{"formula": "pristine Ir(111) slab", "case": "band of the wag of CH2 bonded to C and Ir (mixed with the rock of CH3 bonded to C; 2 modes per cell) at the reacting site after the step ZnEt* → Zn* + Et* (earlier: ZnEt2 dissociates at its bond to Et), 1.0 nm² cell", "xc": "r2SCAN+rVV10", "remark": "such values missed their lab check in r2SCAN+rVV10; noisy force constants; the product may have lower forms", "harmonic wavenumber of the band's lowest mode [cm-1]": 1157, "harmonic wavenumber of the band's highest mode [cm-1]": 1161}
{"formula": "α-cristobalite SiO2(101) with 4.9 single silanols per nm²", "case": "band of the antisymmetric deformation of CH3 bonded to Si (6 modes per cell) at the reacting site before the step O-SiMe3* + InMe3 → O-InMe2* + SiMe4 (earlier: SiMe3(NMe2) binds at O-H and loses NMe2 as HNMe2), 1.6 nm² cell", "xc": "r2SCAN+rVV10", "remark": "such values missed their lab check in r2SCAN+rVV10", "harmonic wavenumber of the band's lowest mode [cm-1]": 1434, "harmonic wavenumber of the band's highest mode [cm-1]": 1465, "harmonic wavenumber (as seen by a field normal to the surface) [cm-1]": 1460, "harmonic wavenumber (as seen by a field parallel to the surface) [cm-1]": 1449}
{"formula": "hydroxylated α-Al2O3(0001), with 15.3 bridging OH per nm²", "case": "band of the rock of CH3 bonded to N (the 3rd highest in wavenumber of 3 such; 2 modes per cell) at the reacting site before the step O-H* + O-SiMe2(NMe2)* → (O)2SiMe2* + HNMe2 (earlier: SiMe2(NMe2)2 binds at O-H and loses NMe2 as HNMe2), 1.4 nm² cell", "xc": "r2SCAN+rVV10", "remark": "such values missed their lab check in r2SCAN+rVV10", "harmonic wavenumber of the band's lowest mode [cm-1]": 1084, "harmonic wavenumber of the band's highest mode [cm-1]": 1113}
{"formula": "β-phase Si3N4 (0001) surface with areal densities of 6.0 OH/nm² and 6.0 NH/nm²", "case": "band of the symmetric N-C stretch of CH3 bonded to N (3 modes per cell) at the reacting site after the step O-H* + Hf(NMe2)4 → O-Hf(NMe2)3* + HNMe2, 1.5 nm² cell", "xc": "r2SCAN+rVV10", "remark": "such values missed their lab check in r2SCAN+rVV10; the product may have lower forms", "harmonic wavenumber of the band's lowest mode [cm-1]": 953, "harmonic wavenumber of the band's highest mode [cm-1]": 961, "harmonic wavenumber (as seen by a field normal to the surface) [cm-1]": 961, "harmonic wavenumber (as seen by a field parallel to the surface) [cm-1]": 955}
{"formula": "pristine W(110) slab", "case": "band of the rock of CH3 bonded to Si and W (the lower in wavenumber of 2 such; 3 modes per cell) at the reacting site after the step SiMe3(NMe2) → SiMe3* + NMe2*, 1.1 nm² cell", "xc": "r2SCAN+rVV10", "remark": "such values missed their lab check in r2SCAN+rVV10; the product may have lower forms", "harmonic wavenumber of the band's lowest mode [cm-1]": 718, "harmonic wavenumber of the band's highest mode [cm-1]": 769}
{"formula": "dimerized Si(100) slab (2×1 reconstruction, one terminal H per dimer atom)", "case": "band of the antisymmetric C-H stretch of CH3 bonded to O (6 modes per cell) at the reacting site after the step Si-H* + Hf(OMe)4 → Si-Hf(OMe)3* + MeOH, 1.2 nm² cell", "xc": "r2SCAN+rVV10", "remark": "the product may have lower forms", "harmonic wavenumber of the band's lowest mode [cm-1]": 3051, "harmonic wavenumber of the band's highest mode [cm-1]": 3067}
{"formula": "4H-SiC(0001) with one Si–OH bond at every outermost Si atom", "case": "band of the Si-O stretch of OH bonded to Hf and Si (2 modes per cell) at the reacting site after the step O-H* + HfCl4 → O-HfCl3* + HCl, 1.0 nm² cell", "xc": "r2SCAN+rVV10", "remark": "an idealized termination; the product may have lower forms", "harmonic wavenumber of the band's lowest mode [cm-1]": 760, "harmonic wavenumber of the band's highest mode [cm-1]": 784, "harmonic wavenumber (as seen by a field normal to the surface) [cm-1]": 781, "harmonic wavenumber (as seen by a field parallel to the surface) [cm-1]": 764}
{"formula": "bare Al(111)", "case": "band of the Hf-N stretch of N bonded to two C and Hf (mixed with the rock of CH3 bonded to N; 2 modes per cell) at the reacting site after the step Hf(NMe2)4 → Hf(NMe2)3* + NMe2*, 1.1 nm² cell", "xc": "r2SCAN+rVV10", "remark": "such values missed their lab check in r2SCAN+rVV10; the product may have lower forms", "harmonic wavenumber of the band's lowest mode [cm-1]": 527, "harmonic wavenumber of the band's highest mode [cm-1]": 537}